First-principles data

Crystal  Space group  System  Functional  Result
ErLa4V5  P4/mmm  -  DFT (PBE)  formation energy 0.41 eV/atom
Na2 Nb1 O6 Ta1  R3̄  -  WC  volume 11.9 Å³/atom
O4 Si1 Ti1  I4̄  -  r2SCAN meta-GGA  formation energy -3.03 eV/atom
Ge3SiC2  P3m1  at 1 GPa  DFT-LDA  density of states within about 0.2 eV of the Fermi level 0.298 states/eV per atom